DFT results

thermal ALD of Ir on Ir(111) from Ir(EtCp)(chd), then NH3, doses: 10 Pa for 2 s then 100 Pa for 10 s, with 5 s purges, chd: 1,3-cyclohexadiene by a mean-field microkinetic model on r2SCAN+rVV10//rev-vdW-DF2 (worse than guessing on published processes) (remark: this model missed its lab check; the model has no sink for the precursor's carbon, so any that stays limits growth; no growth of Ir; that may be false, as this functional puts deposition too far uphill) -> net Ir deposition per ALD cycle at 100 °C 0.00 atoms/nm²
AB-type thermal ALD process (A = Ir(acac)(CO)$_{2}$, B = SiH$_{4}$) for IrSi on Si-terminated IrSi(011) in the b < a < c setting, doses: 10 Pa for 2 s then 100 Pa for 10 s, with 5 s purges, acac: acetylacetonate by a mean-field microkinetic model on optB88-vdW//rev-vdW-DF2 (worse than guessing on published processes) (remark: this model missed its lab check; growth from the precursor alone may be false; the precursor already loosens a ligand as it lands; the model has no sink for the precursor's carbon, so any that stays limits growth; saturation is unsure, as dense layers rebuild the surface; self-limited growth, off the film's composition, with solid SiO2 favoured; the amount may depend on the film's assumed reach) -> net Ir deposition per ALD cycle at 400 °C 30 atoms/nm², net Si deposition per ALD cycle at 400 °C 50 atoms/nm²